## Pb₂HfTiO₆ (P4/mmm), started as P4/mmm
MACE-MPA-0 (machine-learned potential) results
formation energy: -2.6 eV per atom

## SnC₈Si (P1), P1 order with 80% unlike pairs
DFT-PBE results
remark: doubtful: it includes the strain energy of another functional's geometry
formation energy: 0.8 eV per atom